Calculations on Br2CoFK in P21/m with r²SCAN+U+rVV10 yield a magnitude of the Co quadrupole coupling constant of 87.8 MHz, a highest NQR transition frequency for Co of 18.1 MHz, an electric field gradient (EFG) V_zz at fluorine nuclei of 6.97 ×10²¹ V/m² and a η_Q(F) of 0.55.
Calculations on the calcium zirconium arsenide CaZrAs in I4/mmm with r²SCAN yield a magnitude of the Zr quadrupole coupling constant of 4.34 MHz, a highest NQR transition frequency for Zr of 1.27 MHz, an electric field gradient (EFG) V_zz at arsenic nuclei of 1.40 ×10²¹ V/m², a η_Q(As) of 0.00, a magnitude of the As quadrupole coupling constant of 10.5 MHz and a highest NQR transition frequency for As of 5.26 MHz.
With r²SCAN+rVV10, we obtain for Ca4Bi2S in I41/acd a magnitude of the S quadrupole coupling constant of 6.89 MHz and a highest NQR transition frequency for S of 3.44 MHz.
Calculations on UPd2Al3 intermetallic in P6/mmm with r²SCAN yield a magnitude of the Al quadrupole coupling constant of 6.44 MHz and a highest NQR transition frequency for Al of 1.93 MHz.
Calculations on Eu2Ni2Al3 intermetallic in C2/m with r²SCAN yield a magnitude of the Ni quadrupole coupling constant of 12.4 MHz and a highest NQR transition frequency for Ni of 6.58 MHz.
Calculations on Ce2ClNO in P3m1 with r²SCAN yield a magnitude of the N quadrupole coupling constant of 0.358 MHz, a highest NQR transition frequency for N of 0.276 MHz, an electric field gradient (EFG) V_zz at chlorine nuclei of 1.76 ×10²¹ V/m², a η_Q(Cl) of 0.01, a magnitude of the Cl quadrupole coupling constant of 3.47 MHz and a highest NQR transition frequency for Cl of 1.74 MHz.
Calculations on Ca2PdAl12 intermetallic in P4/nbm with r²SCAN yield a magnitude of the Pd quadrupole coupling constant of 7.74 MHz and a highest NQR transition frequency for Pd of 2.32 MHz.
With r²SCAN+rVV10, we obtain for Li2InAlTe4 in I-4 a magnitude of the Al quadrupole coupling constant of 0.824 MHz, a highest NQR transition frequency for Al of 0.247 MHz, an electric field gradient (EFG) V_zz at tellurium nuclei of -32.4 ×10²¹ V/m² and a η_Q(Te) of 0.82.
With r²SCAN, we obtain for ordered MgHf0.5Zr0.5 in P4mm a magnitude of the Zr quadrupole coupling constant of 12.0 MHz and a highest NQR transition frequency for Zr of 3.61 MHz.
Calculations on the potassium plutonium niobium oxide K2PuNb3O12 in R-3m with r²SCAN+U yield a magnitude of the Nb quadrupole coupling constant of 99.3 MHz and a highest NQR transition frequency for Nb of 16.5 MHz.
Calculations on the magnesium nickel boride MgNiB4 in Cmmm with r²SCAN yield a magnitude of the Ni quadrupole coupling constant of 18.8 MHz and a highest NQR transition frequency for Ni of 9.58 MHz.
Calculations on Ba2BrO3Sc in P4/nmm with r²SCAN yield a magnitude of the Br quadrupole coupling constant of 30.8 MHz and a highest NQR transition frequency for Br of 15.4 MHz.
Calculations on BaCu2Zn2 intermetallic in C2/c with r²SCAN yield a magnitude of the Cu quadrupole coupling constant of 27.4 MHz, a highest NQR transition frequency for Cu of 14.7 MHz, an electric field gradient (EFG) V_zz at zinc nuclei of 7.74 ×10²¹ V/m², a η_Q(Zn) of 0.74, a magnitude of the Zn quadrupole coupling constant of 22.8 MHz and a highest NQR transition frequency for Zn of 6.31 MHz.
With r²SCAN, we obtain for GePd2Sb in P21/c a magnitude of the Sb quadrupole coupling constant of 82.6 MHz and a highest NQR transition frequency for Sb of 21.9 MHz.
Calculations on Pt5Al2Ge in Pbam with r²SCAN yield a magnitude of the Ge quadrupole coupling constant of 42.9 MHz and a highest NQR transition frequency for Ge of 6.85 MHz.
Calculations on the neodymium nickel arsenide NdNi2As2 in I4/mmm with r²SCAN yield a magnitude of the As quadrupole coupling constant of 116 MHz and a highest NQR transition frequency for As of 58.0 MHz.